DFT results

Q: What does r2SCAN meta-GGA give for Au2BaKSb2 (P-3m1)?
A: The density is 7.05 g/cm³, the energy above competing phases is 12 meV/atom, the cohesive energy is 3.25 eV/atom and the states at Fermi level is 0.22 per eV per atom.

Task: estimate the r2SCAN meta-GGA result for Mn3Ga4 (C2/m).
Answer: density 6.78 g/cm³, energy above competing phases 65 meV/atom, cohesive energy 3.15 eV/atom and states at Fermi level 0.41 per eV per atom

Q: What does r²SCAN+rVV10 give for indium monoselenide (Pnnm)?
A: The density is 6.12 g/cm³, the energy above competing phases is 16 meV/atom and the cohesive energy is 3.31 eV/atom.
In the lab, InSe (phase not stated) shows a density of 5.55 g/cm³.

Task: estimate the r2SCAN meta-GGA result for AsGe2P3Zn2 (C2).
Answer: density 4.49 g/cm³, energy above competing phases 4 meV/atom and cohesive energy 3.24 eV/atom